First-principles data

formula & space group & system & functional & remark & result \\
\hline
MnPd2Ga & Fm-3m & - & HSEsol & - & electronic DOS in a window of about ±0.2 eV centered on the Fermi energy 0.343 states/eV per atom; degree of spin polarisation around E$_{F}$ -14.05 %; maximum local spin moment 4.369 μB \\
tetragonal Pd$_{2}$AuZn$_{3}$ & P4/mmm & (001) plane strained biaxially by +1% & GGA-PBEsol & - & atomic volume 14.3 Å³/atom \\
tetragonal Ca$_{10}$CuAg & I4/mmm & (110) plane strained biaxially by +1.2% & PET-OMat-S (machine-learned potential) & - & atomic volume 36.5 Å³/atom \\
ScRh2CuB & P4/mmm, No. 123 & - & PET-MAD-S 1.6 (machine-learned potential) & - & atomic volume 13.4 Å³/atom \\
trigonal Ta$_{2}$W$_{7}$ & P$\bar{3}$m1 & - & EAM (force field) & without LO-TO splitting & highest-frequency Γ mode without LO–TO splitting 199 cm^-1 \\
trigonal NbTi$_{5}$C$_{6}$ & P$\bar{3}$m1 & - & HISS & - & calculated electronic band gap 0.00 eV \\
hexagonal FrAlTe$_{2}$ & P6$_{3}$/mmc & - & HSE & - & electron effective mass 0.30 m₀ \\
tetragonal WCuAl$_{4}$ & P4/mmm & - & MGGAC & - & calculated electronic band gap 0.00 eV \\
Cs2MnF5 & P4/mmm & - & HSE & - & maximum local spin moment 3.464 μB \\
tetragonal Li$_{5}$PS & P4/mmm & - & PBEsol+D3(BJ) & - & directional harmonic mean hole mass ⟨1/m$_{h}$*⟩⁻¹ 0.423 m₀ \\
Mg3SSeTe & Imm2 & - & r²SCAN+SOC & - & atomic volume 27.3 Å³/atom \\
monoclinic MoW$_{3}$O$_{12}$ & Pm & (001) plane strained biaxially by +0.8% & GGA-PBEsol & - & atomic volume 14.1 Å³/atom \\
cubic CaWF$_{6}$ & Fm$\bar{3}$m & - & MS-PBEl & - & calculated electronic band gap 0.00 eV \\
rhombohedral In$_{4}$Al$_{3}$As$_{2}$Sb$_{5}$ & R3m & uniaxial strain ε = +1% along [0001] & GGA-PBEsol & - & lowest optical phonon frequency at Γ (imaginary shown as negative) 22.73 cm^-1 \\
monoclinic SnPb$_{3}$F$_{4}$Br$_{4}$ & Cm & uniaxial strain ε = +0.8% along [010] & rVV10 & - & atomic volume 26.9 Å³/atom \\
trigonal H$_{2}$AsPZrO$_{6}$ & P3 & - & rVV10 & - & G$_{VRH}$ 25.97 GPa; isotropic Young's modulus in the Voigt–Reuss–Hill (VRH) scheme 60.90 GPa; frequency of the highest optical mode at Γ in the computed cell 2486 cm^-1; mixing energy relative to H$_{2}$P$_{2}$ZrO$_{6}$ and H$_{2}$As$_{2}$ZrO$_{6}$ in the P$\bar{3}$ structure 5.077 meV atom⁻¹; ν (Hill average) 0.172 \\
tetragonal YZrInGa & P4mm & - & SevenNet-l3i5 (machine-learned potential) & - & atomic volume 22.5 Å³/atom \\
rhombohedral NaPCO & R$\bar{3}$ & - & r²SCAN & - & formation energy from the elements -0.90 eV atom⁻¹ \\
CuAl4InO8 & R3m & - & r²SCAN & without LO-TO splitting & highest-frequency Γ mode without LO–TO splitting 757 cm^-1 \\
monoclinic BeZn$_{3}$Hg$_{2}$S$_{5}$Se & Cm & - & r²SCAN-L & doubtful & directional harmonic mean hole mass ⟨1/m$_{h}$*⟩⁻¹ 0.395 m₀ \\
D022 MoNi$_{3}$ & - & - & r²SCAN & doubtful & bare c-axis plasma frequency ω$_{p}$,c 2.514 eV \\
cubic Ba$_{2}$InAsO$_{6}$ & Fm$\bar{3}$m & - & HISS+SOC & - & calculated lowest direct bandgap 3.020 eV \\
CsCaCO3F & P-6m2 & - & GGA-PBEsol & doubtful & directional harmonic mean hole mass ⟨1/m$_{h}$*⟩⁻¹ 1.604 m₀ \\
Ge2SiN4 & Fd-3m & +3% biaxial strain in the (111) plane & PET-OMat-S (machine-learned potential) & - & strain energy E$_{s}$ 30.37 meV atom⁻¹; mean in-plane normal stress in the tension-positive convention 15.94 GPa \\